Simulation summary

P_S in free-standing monolayer 1T-PtS2; HSE06 hybrid DFT (remark: such sites, shapes and spins missed their lab check); total spin magnetization for charge state -1 0.0 Bohr magnetons; P–Pt bond length to the nearest neighbor (q = -1) 2.37 Å; Bader (QTAIM) charge of the P atom, q = -1 0.28 e
ZnInGaO4 in R3m, P on O's site, ordered model, (3 Ga + 1 Zn)-coordinated O site, charge -1, no free-carrier scattering, 1e20 defects/cm³, averaged over directions; PBEsol (partly with r2SCAN force constants) + T-matrix and Boltzmann transport (remark: the same calculation in r2SCAN missed its lab check on dopants that give free carriers; the real, disordered material conducts heat much less well); LTC at 300 K with the defect modelled solely by its mass difference ΔM 23.1 W/(m K)
clean (001) surface of C54-type TiSi2, reaction [C2H3O2]* + Hf(NMe2)4 → NMe2* + [C2H3O2]Hf(NMe2)3* (Hf(NMe2)4 = tetrakis(dimethylamido)hafnium) at a full inhibitor layer of acetic acid (bound by AcOH → C2H3O2* + H*; 3.2 per nm²), less one molecule per cell,, 1.57 nm² cell, gas at 10 Pa; transition-state theory on r2SCAN+rVV10 (remark: not checked against measurements; an unconfirmed saddle; the product can fall back, so it assumes a further step that takes 1 s; the slab has a lower form; with estimated vibrations); common logarithm of the net per-site reaction rate in s⁻¹ at 150 °C, competition from other reactions ignored -5.2; common logarithm of the net per-site reaction rate in s⁻¹ at 250 °C, competition from other reactions ignored -7.5; common logarithm of the net per-site reaction rate in s⁻¹ at 350 °C, competition from other reactions ignored -9.3
HfO2:(La,W) in the polar Pca2₁ phase, on 6.25% and 3.12% of cation sites respectively, stress-free, one quasi-random Hf29La2WO64 cell, uniform polarization reversal with the polar and spacer layers swapping roles; r2SCAN+rVV10 (remark: another path to the same state is lower); volume per cation at the transition state 35.81 Å^3; calculated energy band gap (at the transition state) 3.36 eV
bare Rh(111), reacted HCOOH (split into CHO2 (on Rh) and H (on Rh)), coverage 1.01 per nm²; r2SCAN on r2SCAN+rVV10 geometries (remark: other products may be lower); work function (WF) of the surface with the adsorbed species 5.23 eV
Ta(NMe2)5 adsorbed on hydroxylated bixbyite Y2O3(111), with 3.1 bridging OH per nm², coverage 0.52 per nm², intact; r2SCAN+rVV10; shortest bond from adsorbate N to surface Y 2.69 Å; shortest bond from adsorbate Ta to surface O 2.26 Å; largest change in Ta-N bond length on adsorption 0.216 Å; largest change in C-N bond length on adsorption 0.022 Å; largest change in C-H bond length on adsorption 0.010 Å
Mo in Im-3m, in biaxial tension in (110), equal strains in the plane, free along its normal; r2SCAN meta-GGA; dilatation (V − V_0)/V_0 at ε_biaxial = 0.8% 0.9 %; dilatation (V − V_0)/V_0 at ε_biaxial = 2% 2.2 %; dilatation (V − V_0)/V_0 at ε_biaxial = 4% 4.3 %; dilatation (V − V_0)/V_0 at ε_biaxial = 6% 6.3 %; dilatation (V − V_0)/V_0 at ε_biaxial = 8% 8.0 %; dilatation (V − V_0)/V_0 at ε_biaxial = 9.4% 8.9 %
an isolated pair of neutral Li and Mo atoms, lowest electronic state found, relative to the separate atoms; scalar-relativistic Hartree-Fock (remark: not checked against measurements); interaction potential at an internuclear distance of 0.8 Å 70.43 eV; interaction potential at an internuclear distance of 0.9 Å 46.13 eV; interaction potential at an internuclear distance of 1 Å 30.70 eV; interaction potential at an internuclear distance of 1.1 Å 21.02 eV; interaction potential at an internuclear distance of 1.2 Å 14.92 eV; interaction potential at an internuclear distance of 1.3 Å 11.19 eV
polar dissociation of an isolated CuClBr molecule to CuCl⁺ and Br⁻ by electron impact; CCSD(T)//ωB97X-D3(BJ) (remark: not checked against measurements); thermochemical threshold at 0 K 8.88 eV
clean germanium (001) surface with a 2×1 reconstruction, reaction GaCl3(g) → GaCl2* + Cl* (dissociative adsorption; the two halves go to opposite ends of two neighbouring dimers) at whichever two nearby dimer atoms give the lowest path (bare Ge and bare Ge), 2.56 nm² cell; RPBE//r2SCAN+rVV10 (remark: not checked against measurements); adsorption energy before reaction, E(adsorbed) − E(separated) -1.17 eV; reaction energy at the most stable site found, from separated reactants to product -0.78 eV
the gas-phase dissociative ionization e⁻ + CuCp2 → CuCp + Cp⁺ + 2 e⁻; ωB97M-V//ωB97X-D3(BJ) (remark: not checked against measurements); thermochemical threshold at 0 K 10.20 eV
reaction CH3CH(CH3)NC(CH3)(O)NCH(CH3)CH3* → iPr-amd* + O* on Co(0001), iPr-amd: N,N'-diisopropylacetamidinate; harmonic transition-state theory on optB88-vdW//rev-vdW-DF2 (remark: the same calculation in rev-vdW-DF2 missed its lab check on barriers); log10 of the forward rate constant in s⁻¹ at 200 °C 12.2; log10 of the forward rate constant in s⁻¹ at 300 °C 12.5; log10 of the forward rate constant in s⁻¹ at 400 °C 12.6; log10(k_rev/s⁻¹) at 300 °C, per site at unit coverages -1.6